crystal, case, method, remark, result
"β-Si3N4(0001) with 6.0 OH and 6.0 NH per nm², carrying the product of O-H* + Ru(cymene)(chd) → O-Ru(cymene)(chd·H)*", "reaction Ru(cymene)(chd·H)* + H2 → Ru(chd·H)(H2)* + cymene, surface cell area 1.50 nm²", r2SCAN+rVV10, "not checked against measurements; a lower path may exist; from a constrained structure, not a true saddle; the slab has a lower form", transition-state energy relative to the adsorbed state 1.51 eV; ΔE‡ relative to the separated reactants 1.43 eV
bare Co(0001) surface, "bis(2,4-dimethylpentadienyl)ruthenium adsorbed, surface cell area 1.47 nm²", rev-vdW-DF2//r2SCAN+rVV10, "this method missed its lab check on desorption; a lower, reacted state exists", "adsorption energy of the intact molecule, negative when bound -0.99 eV"
bare W(110) surface, "Mo(CO)6 adsorbed on a full inhibitor layer of benzenethiol (bound by PhSH → C6H5S* + ½ H2; 2.0 per nm²), less one molecule per cell,, surface cell area 1.48 nm²", transition-state theory on optB88-vdW//r2SCAN+rVV10, not checked against measurements; the adsorbed molecule has taken so much charge that it has all but reacted; with estimated vibrations, molecular desorption activation energy from the local Arrhenius slope at 250 °C 4.59 eV; log10 of the first-order rate constant for molecular desorption in s⁻¹ at 150 °C -35.2; log10 of the first-order rate constant for molecular desorption in s⁻¹ at 250 °C -24.7; log10 of the first-order rate constant for molecular desorption in s⁻¹ at 350 °C -17.7
"Si(100)-(2×1), with one H on each dimer atom, carrying the product of Ru(dmbd)(CO)3 → Ru(dmbd)(CO)2* + CO", "reaction Ru(dmbd)(CO)2* + H2 → RuH(CO)2(dmbd·H)* (and then RuC8H12O2 leaves to the gas), surface cell area 1.18 nm²", HSE06-D3(BJ)//r2SCAN+rVV10, not checked against measurements, "reaction energy to the adsorbed products, relative to the separated reactants 0.16 eV; overall reaction energy, separated reactants to separated products 0.66 eV; by-product desorption energy 0.49 eV"
wurtzite-phase ZnO(0001) hydroxylated to a coverage of 5.6 bridge-bonded OH per nm², "reaction O-H* + RuCp2 → O-Ru(C5H5)* + CpH (RuCp2 = bis(cyclopentadienyl)ruthenium), A = 1.08 nm², P = 10 Pa", transition-state theory on rev-vdW-DF2//r2SCAN+rVV10, not checked against measurements; the polar slab has an unscreened field, "Ea,des of the gaseous product at 250 °C (Arrhenius) 0.65 eV; log10[k_des(product) (s⁻¹)] at 250 °C 12.0"
OH-terminated a-MoO3 (4.1 OH/nm²) as a model for molybdenum native oxide, "MoO2Cl2 adsorbed on a full inhibitor layer of pyridine (bound by pyridine → C5H4N* + H*; 2.0 per nm²), less one molecule per cell,, A = 1.46 nm², P = 10 Pa", transition-state theory on rev-vdW-DF2//r2SCAN+rVV10, not checked against measurements; a better pose may have been missed; its electronic state is in doubt; one patch of a glass that a learned potential made; with estimated vibrations, "log10(θ) at adsorption-desorption equilibrium for the intact molecule, 400 °C, reactions ignored -6.7"
"model native oxide of W: a-WO3, 4.1 OH nm⁻²", "reaction O-H* + Ru(PhEt)(Et-chd) → O-Ru(PhEt)(Et-chd·H)* (Ru(PhEt)(Et-chd) = (1-ethyl-1,4-cyclohexadiene)(ethylbenzene)ruthenium), A = 1.46 nm², P = 10 Pa", transition-state theory on rev-vdW-DF2//r2SCAN+rVV10, "this method missed its lab check on sticking probabilities; a higher saddle may lie on the way; a lower path may exist; an electron probably moves on adsorption; an upper limit; crowded by its periodic images; one patch of a glass that a learned potential made; the adsorbed molecule is an ion; the product can fall back, so it assumes a further step that takes 1 s; with estimated vibrations", "common logarithm of the net per-site reaction rate in s⁻¹ at 150 °C, competition from other reactions ignored -5.6; common logarithm of the net per-site reaction rate in s⁻¹ at 250 °C, competition from other reactions ignored -4.9; common logarithm of the net per-site reaction rate in s⁻¹ at 350 °C, competition from other reactions ignored -4.6; common logarithm of the net per-site reaction rate in s⁻¹ at 450 °C, competition from other reactions ignored -5.6"
non-crystalline HfO2 with 6.7 surface OH groups per square nanometer, "reaction [C6H6N]* + LaCp3 → C5H5* + [C6H6N]La(C5H5)2 (LaCp3 = tris(cyclopentadienyl)lanthanum) at a full inhibitor layer of aniline (bound by aniline + OH* → C6H6N* + H2O; 4.2 per nm²), A = 1.19 nm², P = 10 Pa", transition-state theory on rev-vdW-DF2//r2SCAN+rVV10, "not checked against measurements; from a constrained structure, not a true saddle; one patch of a glass that a learned potential made; the constraint may raise the top; with estimated vibrations", "Arrhenius activation energy Ea with the adsorbed state as initial state, T = 250 °C 2.22 eV; log10 of the surface reaction rate constant relative to the adsorbed state, k in s⁻¹, T = 250 °C -9.9; log10 of the rate constant of the reverse reaction in s⁻¹ at 250 °C 2.8; log10 of the reactive uptake coefficient at 250 °C -21.2"